Calculated properties

## amorphous InGaZnO_x (In/Ga/Zn molar ratio 1/4/1), O atom (bonded to 3 Ga; 2.65 Å from the defect) at an O vacancy (charge 0; the missing O was bonded to 1 In, 2 Ga and 1 Zn; nearest metals Ga at 1.5 Å, Zn at 1.7 Å, Ga at 2.3 Å, In at 2.3 Å and Ga at 3.5 Å)
DFT-r2SCAN results
remark: not checked against measurements; a learned potential made the glass; with the core hole its sign may differ
initial-state O 1s core-level binding energy shift relative to the O average in the defect-free film: -0.46 eV
O 1s binding energy shift without final-state effects, relative to the same atom in the absence of the defect: -0.06 eV

## monoclinic ZrO2 (space group P21/c), Pb on Zr's site, net spin 1 μB at charge -1 and 0 μB at charge -2
HISS results
remark: one charge is never the lowest (negative U); this method missed its lab check
(−/2−) level relative to the valence band maximum: 3.46 eV
(−/2−) level's depth below the conduction band minimum: 2.68 eV

## bilayer of GaSe-type In2SSe (Se-In-In-S from the bottom) on GaSe-type In2SSe (S-In-In-Se from the bottom) with its upper layer shifted 5/12 of the cell's long diagonal from AbbA AccA stacking, sites lettered from the bottom, anions in capitals, AbbA BaaB is at 1/3
r2SCAN+rVV10 results
remark: not checked against measurements
stacking energy relative to AbbA BaaB: 9.29 meV per unit cell
interlayer spacing d (between the facing atomic planes): 3.239 angstrom

## amorphous In-Zn oxide (In:Zn = 5:1), O atom (neighbours In at 2.08 Å (which has 5 O), In at 2.09 Å (5 O), Zn at 2.18 Å (5 O), In at 2.38 Å (5 O); 1.88 Å from the defect) at an O vacancy (charge +2; the missing O was bonded to 2 In and 1 Zn; nearest metals Zn at 2.3 Å, In at 2.3 Å, In at 2.5 Å, Zn at 3.0 Å and Zn at 3.1 Å)
r2SCAN with a full core hole results
remark: such values missed their lab check; a learned potential made the glass
O K-edge onset energy relative to that of the same atom in the defect-free cell: 0.45 eV
defect-induced shift of the same atom's O K-edge absorption centroid: -0.16 eV

## ABC-type thermal ALD of Mo on Mo(110) (A = Mo(C6H6)2, B = HI, C = H2), doses: 10 Pa for 2 s then 100 Pa for 10 s then 100 Pa for 10 s, with 5 s purges
a mean-field microkinetic model on RPBE//rev-vdW-DF2 (worse than guessing on published processes) results
remark: this model missed its lab check; the model has no sink for the precursor's carbon, so any that stays limits growth; unlimited, CVD-like growth from an endless supply of gas, with solid Mo2C favoured
net Mo deposition per ALD cycle at 100 °C: 2.8 atoms/nm²

## the reaction CH3OH* → CH3O* + H* on Ir(111) precovered with 1.9 (EtCp) per nm², 1.61 nm² cell
harmonic transition-state theory on optB88-vdW//rev-vdW-DF2 results
remark: the same calculation in rev-vdW-DF2 missed its lab check on clean surfaces' barriers
lg(k_fwd/s⁻¹) at 200 °C: 5.9
lg(k_fwd/s⁻¹) at 300 °C: 6.9
lg(k_fwd/s⁻¹) at 400 °C: 7.5
log10 of the backward rate constant in site⁻¹ s⁻¹ at 300 °C and unit coverages: 9.1

## SiClOCH3 adsorbed on silicon-terminated ZrSi2(021) (lattice axes c < a < b)
r2SCAN+rVV10//rev-vdW-DF2 results
remark: the same calculation in rev-vdW-DF2 missed its lab check
E_f vs. CH4(g), H2O(g), SiH4(g), HCl(g) and H2(g): -1.51 eV

## h-boron nitride (space group P63/mmc), C(N)–C(B) center, at the measured lattice, charge -1, spin 1/2, about C2v symmetry, nucleus: B with 3 N at 1.44 to 1.46 Å, 4.35 Å from the atom with the most spin
DFT-HSE06 results
remark: in a test radical the isotropic part was over 25% off the all-electron value
principal ¹¹B hyperfine coupling constant of smallest magnitude: 0.36 MHz
boron-11 HFC principal value (second largest in magnitude): 1.10 MHz
largest-magnitude principal value of A(¹¹B): 3.88 MHz
part of the ¹¹B hyperfine constant a_iso due to core-electron spin polarization: -1.86 MHz

## diamond-cubic germanium, O(i)–Bi(Ge) center, total magnetic moment 1 μB for q = 0 and 0 μB for q = -1
DFT-r2SCAN results
remark: one charge is never the lowest (negative U); the pair isn't bound at some charges; such energies were too low in their lab check
E_opt (vertical), electron photoionization to the conduction band from charge -1: 0.44 eV

## vacant O site with 2 neighboring Hf exchanged for 2 La near the boundary between an amorphous HfO2 film and the underlying amorphous SiO2, at a depth of 5.5 Å in amorphous HfO2 from interface 1
DFT-HSE06 results
remark: one site in one model; the glass itself may hold the carrier; includes a wider rearrangement of the stack; this method missed its lab check
E_t − E_v (0/-1), a-HfO2: 4.58 eV
E_t − E_v (-1/-2), a-HfO2: 4.75 eV

## bare GaN(10-10) surface, ordered monolayer of the thiol C6HF5S (R-SH → RS* + H*, R = pentafluorophenyl, H* on a surface anion), surface density 2.43 molecules per nm², 2 in each cell
optB88-vdW on rev-vdW-DF2 geometries results
remark: this kind of calculation missed its lab check; such changes were mostly too negative
work function change upon coating (vacuum level shift, no band bending): 0.41 eV

## diffusion of Mn along the Cu(111)–TaN(0001) coincidence boundary, with Ta-terminated WC-type TaN, domain-matched at 4:3 surface unit cells, 30° twist, TaN carrying strains of -0.6% and -0.6%
DFT-r2SCAN results
remark: this method missed its lab check; an idealized interface
E_segr vs the solute in its ground-state site in bulk Cu (<0 = bound): -0.02 eV

## hexagonal La2O3 (space group P-3m1), B on La's site
DFT-HSE06 results
remark: this charge state isn't settled
distance between B and its nearest neighbor O in the +4 charge state: 1.37 angstrom
off-centre displacement of the B atom at charge +4: 1.28 angstrom
distance between B and its nearest neighbor O in the +3 charge state: 1.37 angstrom
off-centre displacement of the B atom at charge +3: 1.24 angstrom
distance between B and its nearest neighbor O in the +2 charge state: 1.38 angstrom
off-centre displacement of the B atom at charge +2: 1.26 angstrom

## wet-chemical oxidation by aqueous AcOOH of the Si-C bond of SiF3-CH2SiH3, a cluster representing SiC or SiCO, multistep oxidation in 1 M etchant with 3 extra explicit solvent waters
ωB97M-V/C-PCM//B3LYP-D4 results
remark: this method missed its lab check; the change with temperature is unreliable; probably too high, as this functional overestimates saddles with a long O-O bond
log10 of the Eyring rate constant per bond (s⁻¹) at 80 °C and 1 M etchant: -10.7

## zincblende zinc selenide, H(i)–Cl(Se) center, charge 0, atom: Zn with 1 H at 1.69 Å, 3 Se at 2.44 to 2.63 Å and 1 Cl at 2.94 Å, 1.7 Å from the defect
DFT-r2SCAN results
ground-state Bader charge of Zn: 0.85 e
defect-induced change in the Bader charge on zinc: 0.05 e

## lone Se atom on freestanding monolayer h-BN hosting a 21.8° tilt boundary of 5–7 rings with homonuclear B–B bonds, relaxed defect asymmetric between its two sides, one designated the upper
transition-state theory on HSE06-D3(BJ) on r2SCAN+rVV10 geometries results
remark: not checked against measurements; bonds of the sheet break open; the atom probably desorbs more easily than it passes; rough, by a factor of ten or more; no tunnelling
log10 of the rate of crossing the barrier through the sheet in s⁻¹, from where it lands from above, 25 °C: -83.1
log10 of the rate of crossing the barrier through the sheet in s⁻¹, from where it lands from above, 400 °C: -30.0

## freestanding AlN thin film with (110) surfaces and 10 cation layers derived from the Fm-3m rocksalt structure, 5 adsorbed H2O per face in a 2×2 cell (46 Å²)
r2SCAN on r2SCAN+rVV10 geometries results
remark: not checked against measurements; some molecules are loosely bound and turn easily; sensitive to the arrangement of H
magnitude of the vacuum-level step across the film: 0.00 eV

## α-cristobalite SiO2(101) with 4.9 single silanols per nm², band of the O-H stretch of weakly hydrogen-bonded OH bonded to B (one mode per cell) at the reacting site before the step B-O-H* + Hf(NMe2)4 → B-O-Hf(NMe2)3* + HNMe2 (earlier: BCl3 binds at O-H and loses Cl as HCl, then H2O replaces the grafted group's Cl with OH, releasing HCl (twice)), 1.6 nm² cell
DFT-PBEsol results
remark: such values missed their lab check in r2SCAN+rVV10
ω_harm: 3593 1/cm

## clean Al(111) surface, Si atom (bonded to 3 Cl and Si) of intact adsorbed Si2Cl6, surface coverage 0.91 nm⁻²
r2SCAN ΔSCF on r2SCAN+rVV10 geometries results
remark: its lab check passed, but had no case like this; partly dissociated, with a bond stretched by over 18%; at best metastable, as a reacted form is lower
Si 2p3/2 binding energy (referenced to the Fermi level, calibrated to one measured line): 102.43 eV

## amorphous GeSe, reaction Ge-Ge + CH3OH → Ge-OCH3 + H-Ge of one molecule with one Ge-Ge bond, at one 2.6 Å bond picked as typical, with the attacked Ge bonded to 3 Se and 1 Ge, and the leaving Ge to 2 Se and 1 Ge at angles of 94° and 103° to the bond, before the molecule comes
r2SCAN+rVV10 results
remark: a learned potential made the glass
net atomic charge on the attacked Ge (Bader): 0.64 e
q_Bader(leaving Ge): 0.52 e

## monoclinic HfO2 (space group P21/c), Ba on Hf's site next to C on O's site, charge +1, spin 1/2, on the O site with 3 Hf at a mean 2.08 Å, about C1 symmetry, nucleus: Hf with 7 O at 2.03 to 2.24 Å and 1 C at 2.46 Å, 2.46 Å from the atom with the most spin
DFT-HSE06 results
remark: this charge is never the stable one; the isotropic part lacks core polarization
A_iso(¹⁷⁷Hf): -14.3 MHz
dipolar ¹⁷⁷Hf hyperfine coupling constant T (A∥ = a_iso + 2T): 2.17 MHz

## diamond cubic silicon, Se(Si)–Ga(Si) center, charge 0, spin 1/2, about C3v symmetry, nucleus: Si with 4 Si at 2.36 Å, 5.84 Å from the atom with the most spin, mean of 3 alike
DFT-HSE06 results
remark: probably depends on the cell's size; the isotropic part lacks core polarization
isotropic hyperfine interaction with the ²⁹Si nucleus: -17.0 MHz
²⁹Si anisotropic HFCC A_aniso (A∥ = A_iso + 2A_aniso): -0.27 MHz

## Ti2CN (space group I41/amd), interstitial B, most stable site, B next to 1 N and 2 C and 1 Ti, B taken from B2H6 with release of H2
r2SCAN+rVV10 on rescaled r2SCAN geometries results
remark: not checked against measurements
solution energy without ZPE correction: 3.82 eV
zero-point-corrected dissolution energy (zero-point term from r²SCAN): 3.52 eV

## As2Se3 glass, reaction Se-Se + HF → Se-F + H-Se of one molecule with one Se-Se bond, at one 2.33 Å bond picked as typical, with the attacked Se bonded to 1 Se and 1 As, and the leaving Se to 1 Se and 1 As at an angle of 103° to the bond, in the product
r2SCAN+rVV10 results
remark: a learned potential made the glass
net atomic charge on the attacked Se (Bader): 0.26 e
q_Bader(leaving Se): -0.10 e
net Bader charge on the reacting molecule's F: -0.66 e
q_Bader(transferred H): -0.02 e

## clean Co(0001) surface, S atom (bonded to 2 H, and to 2 Co of the surface) of intact adsorbed H2S, surface coverage 1.19 nm⁻²
r2SCAN+rVV10 results
remark: at best metastable, as a reacted form is lower
length of the S–H bond: 1.36 angstrom
adsorbate–surface S–Co bond length: 2.21 angstrom
height relative to the topmost heavy atom of the surface before adsorption: 1.9 angstrom

## (La, W) co-doped rutile TiO2 with 2 La and 1 W on Ti sites in 16 formula units, lowest-energy configuration found, zero stress, space group P1
DD-PBE0 on r2SCAN+rVV10 geometries results
remark: not checked against measurements; the rutile cell is partly reconstructed; the rutile cell can't hold a distortion that may lower it
computed VBM–CBM gap: 3.66 eV

## amorphous InGaZnO4 (cooled at 3 K/ps), O atom (bonded to 2 Ga and 1 Zn; 3.95 Å from the defect) at an O vacancy (charge 0; the missing O was bonded to 2 In and 2 Zn; nearest metals In at 1.9 Å, In at 1.9 Å, Zn at 2.2 Å, Zn at 2.3 Å and Ga at 3.4 Å)
HSE06 on r2SCAN geometries results
remark: such values missed their lab check; a learned potential made the glass
nuclear quadrupole coupling constant C_Q of ¹⁷O: 5.15 MHz

## C interstitial (C_i) near the interface, nitrided SiO2 on 4H-SiC polar faces, 0.6 Å into the amorphous SiO2 from interface 2, the C face, (000-1), of 4H-SiC against nitrided SiO2, bonded to 1 C + 3 Si at charge +2, bonded to 1 C + 2 Si at charge -4
DFT-r2SCAN results
remark: one site in one model; shallow levels aren't counted; includes a wider rearrangement of the stack
energetically favoured defect charge q throughout the energy gap of 4H-SiC: 0.00 e

## SiO2 on Si0.75Ge0.25(001) coherently strained to Si, Si dangling bond (backed by two Si and one Ge, a model of the Pb1 centre) near the interface, 1.0 Å into the Si0.75Ge0.25 from interface 1, total charge 0, reaction: Si• + NH3 → Si-NH2 + H
r2SCAN + harmonic transition-state theory results
remark: one path at one site in one model; the bonds that change differ from those named; the released atom ends up bonded, not free; only H's modes are counted; no tunnelling; not checked against measurements
forward H/D kinetic isotope effect at 125 °C: 5.2
forward H/D kinetic isotope effect at 400 °C: 2.7

## inward diffusion of Cl at γ-TiAl(110) terminated by Al, indices of the four-atom cell, 1.5 Cl atoms/nm², from its most stable site up to 2.15 Å deep to that 2.15 to 5 Å deep
r2SCAN+rVV10 on rescaled rev-vdW-DF2 geometries results
remark: not checked against measurements; the slab may have a lower magnetic state; metastable, as a structure with a displaced host atom lies lower; a lower minimum on the outer side makes the barrier from there higher; the saddle leads to a state with a displaced host atom
overall energy barrier without zero-point correction: 2.00 eV

## an O vacancy near the interface of orthorhombic Hf0.5Zr0.5O2(100) on amorphous SiO2, 1.8 Å into the orthorhombic Hf0.5Zr0.5O2 from interface 1
HISS results
remark: one site in one model; the defect moves or rebonds away from this site; the same calculation in HSE06 missed its lab check
E_t − E_V (+2/0, o-Hf0.5Zr0.5O2): 5.69 eV

## SiH2I adsorbate on a C54-type TiSi2(111) slab with Si termination and 1.7 preadsorbed C6H6 per nm², periodic surface cell of 1.82 square nanometres
rev-vdW-DF2 results
remark: this method missed its lab check on clean surfaces
energy of formation from SiH4(g), HI(g) and H2(g): -1.64 eV